First-principles data

θ-Al2O3 (C2/m), magnesium-for-aluminum substitution (MgAl)
functional: hybrid DFT (HSE06)
remark: shallow levels aren't counted
highest stable charge state q_max: 1 e
lowest stable charge state: -1 e

triclinic CaO5Si2, phosphorus-for-silicon substitution (PSi), site 2i at 0.37 0.3 0.93
functional: DD-RSH-CAM
ε(−/+) − Ev: 6.90 eV
Ec − ε(−/+): 2.08 eV

HfO2, O migration by the vacancy mechanism, monoclinic, charge +2
functional: RPA+ on r2SCAN's orbitals
remark: not checked against measurements
Em (shortest jump, 2.53 Å): 0.87 eV

BaS3Sn (Pnma), (001) surface, half a layer of S termination above Sn, S, Ba, S, S, Ba, S, Sn and 2 S
functional: r2SCAN+rVV10
surface relaxation Δz of the outer S atoms (relative to the slab center, outward positive): -0.04 Å

C2NiO4 (P2_1/c), (011) surface, O termination above O and C
functional: r2SCAN+U
height of occupied surface states above the valence-band maximum (VBM): 0.71 eV
lowest empty surface level below the bottom of the conduction band: 0.54 eV
average surface stress (fxx + fyy)/2 (positive in tension): 0.3 N/m

SZr (I4_1md), (103) surface, S termination above SZr
functional: DFT (r2SCAN)
work function Φ: 3.93 eV

PSi2Ti6 (P-62m), (11-21) surface, 2 Si termination above 2 Ti and, on the other side, TiP termination above Ti
functional: DFT (r2SCAN)
average surface energy: 2.17 J m-2
mean tensile surface stress averaged over in-plane directions: 1.9 N/m

A15 GeMo3, (110) surface, half a layer of Ge termination above Mo
functional: DFT (r2SCAN)
average surface stress (fxx + fyy)/2 (positive in tension): 3.6 N/m

alpha-Cu2O7P2, (10-1) surface, O termination above O (out of CuO), O (out of PO), P (out of PO), Cu (out of CuO) and O
functional: DFT (r2SCAN)
surface energy: 0.56 J m-2

Zn3BeSe4 (I-42m), F on Se's site, in the growth that favours it most
functional: r2SCAN with HSE06 band edges
formation energy (charge +1, Fermi level at VBM): 0.56 eV
formation energy (charge -1, Fermi level at VBM): 4.40 eV
formation energy (charge -2, Fermi level at VBM): 7.73 eV
formation energy (charge -3, Fermi level at VBM): 11.34 eV

Be3N2 (P63/mmc), (11-20) surface, ending in Be3N2 over Be3N2, from the bulk band edges
functional: hybrid DFT (HSE06)
electron affinity: 1.58 eV

ordered Mg0.5Cd0.5Te (P-4m2), (100) surface, CdTe termination above MgTe, from the bulk band edges
functional: hybrid DFT (HSE06)
electron affinity: 3.80 eV

ordered GeSe0.75S0.25 (P-1), sulfur vacancy (VS)
functional: r2SCAN+rVV10 with HSE06 band edges
ε(0/2+) − Ev: 0.36 eV
Ec − ε(0/2+): 1.09 eV
ε(−/0) − Ev: 0.81 eV
Ec − ε(−/0): 0.64 eV
ε(2−/−) − Ev: 0.91 eV
Ec − ε(2−/−): 0.54 eV

CsTmS2 (R-3m)
functional: r2SCAN+rVV10 with HSE06 band edges
p-type pinning energy E_pin(p) − E_VBM: -0.30 eV
n-type pinning energy below the conduction band minimum: -0.85 eV

Pd2Sn (Pnma), (100) surface, Pd termination above Pd and Sn
functional: DFT (r2SCAN)
surface relaxation Δz of the outer Pd atoms (relative to the slab center, outward positive): -0.29 Å

Ca2MnO6Ta (P2_1/m), (010) surface, 2 O termination above MnTa, from the bulk band edges
functional: hybrid DFT (HSE06)
VBM depth below vacuum: 6.14 eV

Zn3(HPO4)(SeO3)2·H2O (P-1), (1-10) surface, O termination above half a layer of O, half a layer of Se, H, half a layer of O, ZnSe, O and O
functional: DFT (r2SCAN)
surface energy: 0.45 J m-2

CdK2Pb (Cmcm), (100) surface, K termination above CdPb, from the bulk band edges
functional: DFT (r2SCAN)
electron affinity: 1.89 eV

P2PtS6 (C2), oxygen-for-sulfur substitution (OS), site 4c at 0.24 -0.0 0.76
functional: r2SCAN+rVV10 with HSE06 band edges
ε(−/0) − Ev: 1.49 eV
Ec − ε(−/0): 0.42 eV

ordered Mg0.75Cd0.25Te (P-4m2), cadmium vacancy (VCd)
functional: r2SCAN+rVV10 with HSE06 band edges
remark: further charges may be stable
ε(2−/−) − Ev: 1.45 eV
Ec − ε(2−/−): 1.32 eV

LiYSiO4 (P21/c), (011) surface, ending in Li over O, from the bulk band edges
functional: hybrid DFT (HSE06)
VBM depth below vacuum: 6.85 eV

Zn2TeSe (I-42d), Te and Zn on each other's sites, charge: 0
functional: r2SCAN+rVV10
E_f (close antisite pair): 5.46 eV

GaHfIrRu (F-43m), (111) surface, half a layer of Ru termination above Ga
functional: DFT (r2SCAN)
work function Φ: 4.68 eV

Sc2Se3 (C2/c), (010) surface, ScSe2 termination above Sc2Se2
functional: DFT (r2SCAN)
surface relaxation Δz of the outer Sc atoms (relative to the slab center, outward positive): -0.38 Å
surface relaxation Δz of the outer Se atoms (relative to the slab center, outward positive): 0.08 Å